DFT results

1. ε-InSe (P-6m2, hexagonal), at a (0001) biaxial strain of +1.5%: PBEsol+D3(BJ) calculated energy gap between occupied and unoccupied states 0.056 eV
2. GeSi11 (Cm, monoclinic), point defect Mg_Si (site 3 of 11), site fraction 1/33: PBEsol calculated energy gap between occupied and unoccupied states 0.000 eV
3. SnSi2C3 (Imm2, orthorhombic), point defect B_C (4-fold site), site fraction 1/15: HSEsol calculated energy gap between occupied and unoccupied states 0.494 eV, total spin moment per cell 0.998 μB, maximum local spin moment 0.190 μB
4. CuAu-ordered AgInSe2 (P-4m2): PBE+D3(BJ) calculated energy gap between occupied and unoccupied states 0.000 eV
5. InN (F-43m, cubic): vdW-DF-C09 calculated energy gap between occupied and unoccupied states 0.000 eV
6. BiSbSe3 (R3m), under -0.5% of biaxial strain in the (0001) plane: LDA calculated energy gap between occupied and unoccupied states 0.130 eV
7. WSeTe (P-6m2), Sc substituting for W (next to 6 Se), 1 in 8: HSE06 (remark: doubtful: the moment doesn't fit the electron count, so bands are partly filled on this k-mesh) calculated energy gap between occupied and unoccupied states 0.000 eV, total spin moment per cell 2 μB, maximum local spin moment 0.595 μB
8. ordered Cd0.6Hg0.4Te (Cm, monoclinic), point defect Cl_Te (site 4 of 5), site fraction 1/15: PBE+D3(BJ) calculated energy gap between occupied and unoccupied states 0.000 eV